{"compound": "HgPbSn4TeSSe4", "space_group": "Cmmm", "method": "r2SCAN", "remark": "doubtful: the cell and its end members may not have kept one structure", "formation energy referenced to the Cmmm phases of Pb2Sn4TeSSe4 and Hg2Sn4TeSSe4 [meV per atom]": 0.966}